{"compound": "monoclinic ZrO2", "system": "carbon–gallium defect pair (C_{O}–Ga_{Zr}), charge +2, spin 1/2, on the O site with 3 Zr at a mean 2.09 Å, about C1 symmetry, nucleus: Zr with 7 O at 2.05 to 2.28 Å, 3.11 Å from the atom with the most spin", "method": "HSE06 hybrid DFT", "remark": "the isotropic part is numerically unsure by about 3 MHz; the isotropic part lacks core polarization", "isotropic ⁹¹Zr hyperfine coupling a [MHz]": -10.9}
{"compound": "Ga adatom on single-layer 1T-HfS2", "method": "rev-vdW-DF2", "remark": "the same calculation in r2SCAN+rVV10 missed its lab check on metal adatoms", "adsorption energy from the free atom (negative if bound) [eV]": -2.362}
{"compound": "beta-Ga2O3", "space_group": "#12", "system": "beryllium–germanium defect pair (Be_{Ga}–Ge_{Ga}), charge +1, spin 1/2, on the Ga site with 4 O at a mean 1.84 Å and the Ga site with 4 O at a mean 1.84 Å, about C1 symmetry, nucleus: Ga with 6 O at 1.91 to 2.09 Å, 2.09 Å from the atom with the most spin", "method": "DD-PBE0 on HSE06 geometries", "remark": "the isotropic part lacks core polarization", "isotropic ⁶⁹Ga hyperfine coupling a [MHz]": -51.0, "axial ⁶⁹Ga hyperfine coupling b (A∥ = a + 2b) [MHz]": -0.91}
{"compound": "amorphous oxide of Ga and Zn in the atomic ratio 1:1", "system": "O atom (bonded to 2 Ga and 2 Zn; 2.80 Å from the defect) at an O vacancy holding one H (charge -1; as H on metal; the missing O was bonded to 2 Ga and 2 Zn; nearest metals Ga at 1.7 Å, Zn at 2.1 Å, Ga at 2.3 Å, Zn at 2.4 Å and Zn at 2.8 Å)", "method": "r2SCAN meta-GGA", "remark": "such values missed their lab check; a learned potential made the glass; it may ionize in a larger cell; metals trap two of the electrons", "quadrupole coupling C_Q of ¹⁷O [MHz]": 3.13, "field-gradient asymmetry η": 0.80}
{"compound": "Pca2₁ ZrO2 with 6.25% Na on cation sites, compensated by vacancies on 4.69% of O sites", "system": "zero pressure, one Zr30Na2O61 SQS", "method": "r2SCAN+rVV10", "volume per cation site [Å³]": 34.12, "mean polar displacement of the anions from their fluorite sites [Å]": 0.252}
{"compound": "adsorbed Al(C2H5)3 on Al3Sc(111) (mixed Al/Sc termination, Br precoverage 6.9 nm⁻²)", "system": "surface cell area 1.16 nm²", "method": "r2SCAN+rVV10//rev-vdW-DF2", "remark": "the same calculation in rev-vdW-DF2 missed its lab check on clean surfaces", "adsorption energy (negative if bound) [eV]": -0.64}
{"compound": "amorphous silicon oxycarbide with 9% C and no H (modelled as Si42C10O64)", "system": "reaction Si-O + H2S → Si-SH + H-O of one molecule with one Si-O bond, at one 1.63 Å bond picked as typical, with the attacked Si bonded to 4 O, and the leaving O to 2 Si at an angle of 134° to the bond, at the transition state", "method": "r2SCAN+rVV10", "remark": "the glass is a bond-switching model", "Bader charge of the attacked Si [e]": 3.13, "Bader charge of the leaving O [e]": -1.52, "Bader charge of the molecule's S [e]": -0.49, "Bader charge of the transferred H [e]": 0.51}
{"compound": "Al2O3(1-102) (α phase, hydroxylated, terminal OH: 4.1 nm⁻², bridging OH: 4.1 nm⁻²)", "system": "surface Al atom (bonded to 5 O, and to S of the adsorbate; 1.6 Å below the adsorbate-free surface's top heavy atom) beside reacted H2S (split into SH (on Al) and H (on O)), adsorbate coverage of 0.82 per nm²", "method": "HSE06 ΔSCF on r2SCAN+rVV10 geometries", "remark": "its lab check passed, but had no case like this; other products may be lower", "core-level Al 2p3/2 binding-energy shift (relative to the substrate's own line) [eV]": 0.23}